Calculated properties

Q: What does r²SCAN give for a Ga atom (bonded to 4 O; 3.29 Å from the defect) at interstitial H (charge -1; as H on metal; nearest metals Zn at 1.7 Å, Zn at 1.7 Å, Ga at 3.3 Å, Zn at 3.5 Å and In at 3.7 Å) in low-density amorphous structure of InGaZnO4 at 5.53 grams per cubic centimetre (remark: not checked against measurements; a learned potential made the glass; usually not the lowest form at this charge; without the cell's charged background, about 0.2 eV higher per unit of positive charge; with the core hole its sign may differ)?
A: The initial-state Ga 1s binding-energy shift (relative to its element's mean in the defect-free film) is -0.72 eV and the initial-state Ga 1s binding-energy shift (relative to the same atom without the defect) is -0.36 eV.

Q: What does r²SCAN give for a Ga atom (bonded to 5 O; to 4 O without the defect; 3.90 Å from the defect) at an O vacancy (charge 0; the missing O was bonded to 3 Ga; nearest metals Ga at 1.6 Å, Ga at 1.6 Å, Ga at 1.9 Å, Ga at 3.4 Å and Ga at 3.5 Å) in amorphous Ga2O3 (remark: not checked against measurements; a learned potential made the glass; with the core hole its sign may differ)?
A: The initial-state Ga 1s binding-energy shift (relative to its element's mean in the defect-free film) is 0.20 eV and the initial-state Ga 1s binding-energy shift (relative to the same atom without the defect) is -0.09 eV.

Task: estimate the r²SCAN result for a Ga atom (bonded to 4 O; 3.10 Å from the defect) at an O vacancy holding two H (charge 0; as two H on metals; the missing O was bonded to 2 Ga and 1 Zn; nearest metals Zn at 1.9 Å, Ga at 1.9 Å, Ga at 2.1 Å, Ga at 3.0 Å and Ga at 3.1 Å) in amorphous In-Ga-Zn oxide (In:Ga:Zn = 1:1:4) (remark: not checked against measurements; a learned potential made the glass; includes a lasting rearrangement of the glass; with the core hole its sign may differ).
Answer: initial-state Ga 1s binding-energy shift (relative to its element's mean in the defect-free film) 0.08 eV and initial-state Ga 1s binding-energy shift (relative to the same atom without the defect) 0.27 eV

Q: What does r²SCAN give for a Ga atom (bonded to 4 O; 2.47 Å from the defect) at an O vacancy holding two H (charge +2; as one H on metal and a hydroxyl; the missing O was bonded to 3 Ga; nearest metals Ga at 1.8 Å, Ga at 1.9 Å, Ga at 2.2 Å, Ga at 3.4 Å and Ga at 3.7 Å) in amorphous gallium-zinc oxide (5:1 Ga:Zn) (remark: not checked against measurements; a learned potential made the glass; without the cell's charged background, about 0.2 eV higher per unit of positive charge; with the core hole its sign may differ)?
A: The initial-state Ga 1s binding-energy shift (relative to its element's mean in the defect-free film) is -0.54 eV and the initial-state Ga 1s binding-energy shift (relative to the same atom without the defect) is 0.41 eV.

Q: What does r²SCAN give for a Ga atom (bonded to 5 O; 3.73 Å from the defect) at an O vacancy (charge 0; the missing O was bonded to 1 Ga and 3 Zn; nearest metals Ga at 1.6 Å, Zn at 1.8 Å, Zn at 2.5 Å, Zn at 2.7 Å and Ga at 3.6 Å) in amorphous Ga-Zn oxide (Ga:Zn = 1:1) (remark: not checked against measurements; a learned potential made the glass; with the core hole its sign may differ)?
A: The initial-state Ga 1s binding-energy shift (relative to its element's mean in the defect-free film) is -0.07 eV and the initial-state Ga 1s binding-energy shift (relative to the same atom without the defect) is -0.10 eV.

Q: What does r²SCAN give for a Ga atom (neighbours O at 1.81, 1.84 and 1.85 Å; H at 1.74 Å; nearest metal In at 3.04 Å; 1.74 Å from the defect) at an O vacancy holding one H (charge +1; as H on metal; the missing O was bonded to 1 In and 2 Ga; nearest metals Ga at 1.9 Å, In at 2.0 Å, Ga at 2.9 Å, In at 3.1 Å and Zn at 3.3 Å) in amorphous In-Ga-Zn oxide (In:Ga:Zn = 1:2:1) (remark: not checked against measurements; a learned potential made the glass; includes a lasting rearrangement of the glass; without the cell's charged background, about 0.2 eV higher per unit of positive charge; with the core hole its sign may differ)?
A: The initial-state Ga 1s binding-energy shift (relative to its element's mean in the defect-free film) is 0.39 eV and the initial-state Ga 1s binding-energy shift (relative to the same atom without the defect) is 0.39 eV.